Calculated properties

| formula | symmetry | case | theory | computed band gap [eV] |
|---|---|---|---|---|
| TlNbOBr4 | C2 | - | HSE06 | 1.79 |
| Li2HgSiSe4 | I-42m | (100) surface, 8.6 Å film | EV93 | 0.69 |
| Ca₂ZnO₃ | Cmc2₁, orthorhombic | - | HSE12s | 4.37 |
| Hg₂Zn₃Se₃Te₂ | R3m, rhombohedral | - | PBEsol | 0.00 |
| HfTa₄C₃N | Cm, monoclinic | - | PBEsol | 0.00 |
| Ga₃TeSeS | Cm, monoclinic | 2D form, 2L | HSE06+D3 | 2.05 |
| Cu₂NiSiO₅ | C2/m, monoclinic | - | r2SCAN+rVV10 | 0.58 |
| manganese(II) fluorosulfate | P3̄, trigonal | 2D form, 1 ML | r2SCAN+D3(BJ) | 4.23 |
| Al₄NPAs₂ | Pmm2, orthorhombic | - | r²SCAN | 0.00 |
| PdMnNi₃ | Imm2, orthorhombic | - | PBEsol | 0.00 |
| HgZn₂S₂Se(112̄0) surface | R3m, rhombohedral | film thickness 3.9 Å | HSE06 | 3.24 |
| ZrVMoGa₄ | I4̄m2, tetragonal | - | r2SCAN-L | 0.00 |
| Ir₅CoAl₄ | P4/mmm, tetragonal | - | HISS | 0.00 |
| AlInB₈P₆Sb₄ | Pm, monoclinic | - | HSE12s | 0.68 |
| Fe₃CoPtNi(110) surface | P4mm, tetragonal | film thickness 3.7 Å | PBEsol | 0.00 |
| SrMgZnGa2 | I-4m2 | (100) surface, 8.7 Å film | PBEsol | 0.00 |
| YSO(110) surface | Cmce, orthorhombic | film thickness 10.2 Å | HISS+SOC | 3.25 |
| SrNiSi2 | R-3m | (10-10) surface, 4.5 Å film | r2SCAN+rVV10 | 0.00 |
| YHf₂N₃(112̄0) surface | P3̄m1, trigonal | film thickness 9.7 Å | r2SCAN+SOC | 0.00 |
| BaSrFe₂Rh₂P₄ | C222, orthorhombic | - | PBEsol+DMFT | 0.00 |
| RhPdZnGa | - | (110)-oriented film, ca. 8 Å thick, outermost gallium exchanged for aluminum | HSE06 | 0.00 |
| Rh₅CuAl₆(001) surface | Immm, orthorhombic | film thickness 19.1 Å | HSE06 | 0.00 |
| CuAg₃V₄O₁₂ | Immm, orthorhombic | - | PBEsol+DMFT | 0.00 |
| PtPdTeSe₃(010) surface | Pc, monoclinic | film thickness 6.0 Å | rev-vdW-DF2 | 0.00 |